TiVTc₂ [P4/mmm] | DFT-r2SCAN | London penetration depth without defects in r2SCAN, with any correction for spin-orbit coupling: 34 nm | coherence length without defects in r2SCAN, with any correction for spin-orbit coupling: 3575 nm | product of λ and the phonons' mean square energy in r2SCAN, with any correction for spin-orbit coupling: 263 meV² | logarithmic mean energy of the phonons that couple: 25.1 meV